Calculated properties

Q: What does r2SCAN+rVV10 give for a free-standing (010) film of 6 cation layers cut from polar orthorhombic (Pca21) ZrO2 (polar axis c, 2×1 cell, bare, doped with 1 Al for Zr and 1 interstitial H per 54 Å² cell, dopants in the second cation layer) (remark: not checked against measurements)?
A: The average ECN of Al is 4.9, the average Al–ligand distance in the first coordination shell is 1.825 Å, the average Bader charge of Al is 2.49 e, the shortest Al–H distance is 2.78 Å and the average change in the vectors between bonded atoms far from any dopant is 0.04 Å.